According to ωB97M-V//r²SCAN+rVV10, the reaction Mo(CO)6 → Mo(CO)5* + CO on amorphous Si2N2O with 1.7 NH2, 3.4 OH and 3.4 NH per nm² (1.18 nm² cell) (remark: not checked against measurements; its edge-sharing tetrahedra may be unusually reactive; one patch of a glass that a learned potential made; the slab has a lower form) has a reaction energy from the separated reactants to the adsorbed products of -0.01 eV, an overall energy change of reaction from isolated reactants to isolated products of 0.16 eV and a byproduct desorption energy, E$_{des}$ of 0.17 eV.